First-principles data

RbScO<sub>2</sub> (No. 194)
functional: Boltzmann equation in r²SCAN
ratio of coherence conductivity κ<sub>c</sub> to total lattice thermal conductivity κ<sub>L</sub> at 300 K (BTE with the r2SCAN functional): 2.00 %
lattice thermal conductivity anisotropy ratio κ<sub>max</sub>/κ<sub>min</sub> at 300 K (BTE, r2SCAN): 1.41
lowest principal lattice thermal conductivity at 300 K from the phonon Boltzmann equation with r2SCAN force constants: 7.10 W m-1 K-1
mean phonon Γ/ω at 300 K (r2SCAN BTE): 2.40 %
isotropic average of the lattice thermal conductivity at 300 K at the r2SCAN level: 9.03 W m-1 K-1

aluminum chloride (No. 12)
functional: r²SCAN+rVV10
mean atomic volume: 28.0 Å³/atom

ScCu<sub>3</sub>Ga<sub>2</sub> (No. 194)
functional: phonons alone in r²SCAN, at 300 K
electron mean free path λ at 300 K (r2SCAN, with any SOC correction): 9.8 nm
ρ<sub>ph</sub>(300 K) from r2SCAN with any SOC correction: 15.58 μΩ·cm

KTbPdO<sub>3</sub> (No. 12)
functional: DFT-HSE06
mass density: 6.53 g cm⁻³
decomposition energy (negative if stable): -9 meV/atom